Simulation summary

Calculations on CuBaSb (P-6m2) with r²SCAN+rVV10 yield a reflectance at 450 nm of 34 %, a reflectance at 550 nm of 43 %, a reflectance at 633 nm of 55 % and a reflectance at 650 nm of 55 %.
Calculations on SnAu6Mg2 (C2/m) with r2SCAN yield a reflectance at 450 nm of 69 %, a reflectance at 550 nm of 74 %, a reflectance at 633 nm of 77 % and a reflectance at 650 nm of 77 %.
Calculations on Zr3Co (Pnma) with r2SCAN yield a reflectance at 450 nm of 55 %, a reflectance at 550 nm of 58 %, a reflectance at 633 nm of 57 % and a reflectance at 650 nm of 58 %.
With r2SCAN, we obtain for Sc8P3Se4 (C2/m) a reflectance at 450 nm of 30 %, a reflectance at 550 nm of 30 %, a reflectance at 633 nm of 27 % and a reflectance at 650 nm of 29 %.